1. BaGa2Li2N2O2 in P4_2/m, tetragonal: r2SCAN density ρ 5.24 g/cc, energy relative to competing phases 51 meV atom⁻¹, cohesive energy E_c 4.42 eV per atom
2. Be5Te4S in I-4, temperature: 300: r²SCAN+rVV10 lattice thermal conductivity along the most conductive direction at room temperature (BTE, r2SCAN) 30.98 W/m·K, average LTC at room temperature excluding isotope scattering, from r2SCAN Boltzmann transport calculations 36.95 W/m·K, fractional four-phonon contribution to the inverse lifetime of heat-carrying phonons at room temperature from Boltzmann transport theory at the r2SCAN level 4.4 %, phonon mean-free-path at a normalised accumulated thermal conductivity of 0.5 at room temperature (Peierls–Boltzmann equation, r²SCAN) 223.4 nm, lattice thermal conductivity along the a axis at room temperature from the Boltzmann transport equation with r2SCAN 30.98 W/m·K, b-axis lattice thermal conductivity at room temperature from the Boltzmann transport equation with r2SCAN 30.98 W/m·K
3. Al3IrTa2 in P6_3/mmc, hexagonal: PBEsol magnetization M 0.0 μB/atom
4. delafossite AgLuO2: r2SCAN density ρ 8.38 g/cc, energy relative to competing phases -4 meV atom⁻¹, cohesive energy E_c 5.69 eV per atom